{"formula": "interstitial hydrogen in amorphous indium gallium zinc oxide (In:Ga:Zn = 3:1:2)", "case": "averaged across sites", "xc": "HSE06 hybrid DFT", "remark": "a learned potential made the glass; not checked against measurements; in r2SCAN it would probably ionise first at some sites", "lowest saddle-point energy relative to the initial site for one H hop between metals, q = -1 [eV]": 0.84}
{"formula": "interstitial hydrogen in amorphous indium gallium zinc oxide (In:Ga:Zn = 3:1:1)", "case": "averaged across sites", "xc": "HSE06 (relaxed in HSE06)", "remark": "a learned potential made the glass; not checked against measurements; in r2SCAN it would probably ionise first at some sites", "lowest saddle-point energy relative to the initial site for one H hop between metals, q = -1 [eV]": 0.75}
{"formula": "H at an interstitial site in low-density amorphous InGaZnO₄, ρ = 4.75 g cm⁻³", "case": "averaged across sites", "xc": "HSE06 (relaxed in HSE06)", "remark": "a learned potential made the glass; not checked against measurements", "smallest single-jump barrier for the proton to move to another O, charge +1 [eV]": 0.77}
{"formula": "interstitial H in amorphous In-Ga-Zn oxide (In:Ga:Zn = 1:3:2)", "case": "mean over sites", "xc": "r2SCAN meta-GGA", "remark": "a learned potential made the glass; not checked against measurements", "smallest single-jump barrier for the proton to move to another O, charge +1 [eV]": 0.69}
{"formula": "single H trapped at an O vacancy in amorphous In–Zn–O with an In:Zn cation ratio of 5:1", "case": "averaged across sites", "xc": "HSE06 (relaxed in HSE06)", "remark": "a learned potential made the glass; not checked against measurements; in r2SCAN it would probably ionise first at some sites", "minimum one-step migration barrier of H from a metal cation to a lattice oxygen, giving OH, in the +1 charge state [eV]": 1.15}
{"formula": "two H trapped at one O vacancy in amorphous In–Zn–O with an In:Zn cation ratio of 1:1", "case": "averaged across sites", "xc": "HISS", "remark": "a learned potential made the glass; not checked against measurements", "lowest saddle-point energy relative to the initial site for one H hop between metals, q = 0 [eV]": 0.72}
{"formula": "H_i defect in amorphous In-Ga oxide, cation ratio In:Ga = 2:1", "case": "averaged across sites", "xc": "HSE06 (relaxed in HSE06)", "remark": "a learned potential made the glass; not checked against measurements; only 12 of 32 sites gave a value; in r2SCAN it would probably ionise first at some sites; a larger cell would probably lower r2SCAN's barrier at most sites", "minimum one-step migration barrier of H from a metal cation to a lattice oxygen, giving OH, in the -1 charge state [eV]": 1.27}
{"formula": "oxygen vacancy in amorphous In–Ga–Zn–O (In:Ga:Zn = 2:1:3)", "case": "4-site average, 3 In + 1 Zn around O", "xc": "HSE06 hybrid DFT", "remark": "a learned potential made the glass; not checked against measurements", "lowest single-hop vacancy migration barrier, charge +2 [eV]": 0.57}
{"formula": "interstitial H in amorphous In-Ga oxide (In:Ga = 1:5)", "case": "mean over sites", "xc": "DD-PBE0", "remark": "a learned potential made the glass; not checked against measurements; a larger cell would probably lower r2SCAN's barrier at some sites", "minimum one-step migration barrier of H from a metal cation to a lattice oxygen, giving OH, in the -1 charge state [eV]": 1.31}
{"formula": "two H trapped at one O vacancy in amorphous Ga–Zn–O with an Ga:Zn cation ratio of 1:2", "case": "averaged across sites", "xc": "r2SCAN meta-GGA", "remark": "a learned potential made the glass; not checked against measurements", "lowest saddle-point energy relative to the initial site for one H hop between metals, q = 0 [eV]": 0.59, "lowest single-step Ea (2 M–H → M–H + O–H, q = 0) [eV]": 1.45, "minimum single-hop activation energy for 2 M–H → H₂ (q = 0) [eV]": 1.42}